DFT results

SG4 run on NaLi2TaSSe3 (Cm) finished: electron effective mass = 1.56 m_0
WC run on orthorhombic Zn2InPN4 (Pmn21) finished: electron effective mass = 0.26 m_0
AK13 run on monoclinic CsRbLi2SnSe4 (P2) (remark: doubtful) finished: electron effective mass = 1.45 m_0
HSE run on orthorhombic SrCaMgPBi (Cmc21) (remark: doubtful) finished: electron effective mass = 0.33 m_0
GGA-PBEsol run on trigonal Sr3STe2 (P-3m1) finished: electron effective mass = 0.35 m_0
rVV10 run on monoclinic Ga2Se5 (C2/m) finished: electron effective mass = 0.17 m_0
r²SCAN run on tetragonal GeSnS4 (I-4) finished: electron effective mass = 0.42 m_0
vdW-DF-C09 run on hexagonal RbY2TlS4 (P-6m2) finished: electron effective mass = 0.79 m_0
r²SCAN run on B3NP2 (Imm2) finished: electron effective mass = 0.36 m_0
r²SCAN run on MgZn4S5 (I-4) finished: electron effective mass = 0.21 m_0
MGGAC run on trigonal Zn3STe2 (P3m1) finished: electron effective mass = 0.22 m_0
GGA-PBEsol run on rhombohedral Mg3InGaO6 (R3m) finished: electron effective mass = 0.29 m_0
HISS run on monoclinic Y4GaN5 (C2/m) finished: electron effective mass = 0.32 m_0
r²SCAN run on hexagonal Sr2AgCuAs2 (P-6m2) (remark: doubtful: the gap is so narrow that the bands may be inverted) finished: electron effective mass = 0.04 m_0
r²SCAN run on rhombohedral Pb2Cd3STe4 (R3m) finished: electron effective mass = 0.21 m_0
GGA-PBEsol run on monoclinic Sr4ZnCdAs4 (Cm) finished: electron effective mass = 0.10 m_0